DFT results

Q: What does rev-vdW-DF2 give for rhombohedral KSbO₂ in No. 166?
A: The volume is 16.6 Å³ per atom.